Calculated properties

compound & space group & method & result \\
\hline
monoclinic Cd$_4$SbAs$_3$Br$_4$ & Cm, No. 8 & rVV10 & density 5.226 g/cm³; mean distance to the nearest neighbour 2.658 Å; lattice constant a 9.432 Å; lattice constant b 8.139 Å; lattice constant c 9.915 Å; β of the conventional cell 111.3 ° \\
trigonal Zr$_2$CN$_4$ & P-3m1, No. 164 & hybrid DFT (HSE06) & density 4.770 g/cm³; mean distance to the nearest neighbour 1.723 Å; lattice constant a 3.544 Å; mean distance from the Zr site to its 4 nearest neighbours 2.115 Å \\
tetragonal Ti$_2$N$_2$O & I4/mmm, No. 139 & DFT (r2SCAN) & density 3.280 g/cm³; mean distance to the nearest neighbour 1.888 Å; lattice constant a 3.771 Å; lattice constant c 9.953 Å; mean distance from the Ti site to its 5 nearest neighbours 1.965 Å \\
rhombohedral In$_6$CuCo$_2$Pd$_3$ & R-3, No. 148 & DFT (r2SCAN) & density 8.710 g/cm³; mean distance to the nearest neighbour 2.613 Å; lattice constant a 6.955 Å; lattice constant c 16.24 Å; mean distance from the Co site to its 8 nearest neighbours 2.636 Å \\